HfAu2 in I4/mmm, #139 by DFT (r2SCAN) => mean atomic volume 18.4 Å³ per atom
Hf3HgB4 in P-6m2, #187 by DFT (r2SCAN) => ρ 12.72 g/cm^3, decomposition energy ΔEd (compound minus competing phases) -11 meV/atom, cohesive energy per atom 6.38 eV atom⁻¹, density of states at the Fermi level 0.23 per eV per atom